DFT results

Compound  Space group  System  Theory  Remark  Result
CuCl(100)/ZnGeP2(100) interface, lattice match 2  -  -  r2SCAN+rVV10 with dielectric-dependent hybrid r2SCAN band edges  this method missed its lab check  valence offset (film less substrate) -0.77 eV; conduction offset (film less substrate) 0.39 eV
cubic RbBaFeH6  F-43m  -  r²SCAN  -  magnetisation 0.090 T
BaAuSnTe3  P21/m  -  r2SCAN+rVV10  -  field gradient Vzz (Au) -20.8 ×10²¹ V/m²; field gradient's asymmetry (Au) 0.88
orthorhombic indium orthovanadate (InVO4)  Cmcm  chlorine dopant on an oxygen site (Cl_O), Wyckoff position 8f (0, 0.25, 0.05), at the chemical potential limit most favorable to the defect  r2SCAN with HSE06 band edges  further charges may be stable  formation energy with Fermi level in mid gap 0.79 eV
rhombohedral La2FeCo  R3m  -  r2SCAN + SOC  -  magnetic anisotropy constant -0.081 MJ/m³; magnetic anisotropy energy -0.026 meV per magnetic atom
ThMn12-type ZrFe12  I4/mmm  -  r2SCAN + SOC  -  magnetic anisotropy constant -0.16 MJ/m³; magnetic anisotropy energy -0.014 meV per magnetic atom
monoclinic Sr5Co3F19  Cc  -  r2SCAN+U  -  nearest neighbours (Co–F) 1.82 Å; nearest neighbours (Sr–F) 2.36 Å
PbSe(100)/SiO2(001) (P4_12_12) interface  -  -  r2SCAN+rVV10 with HSE06 band edges  this method missed its lab check  conduction offset (film less substrate) -3.50 eV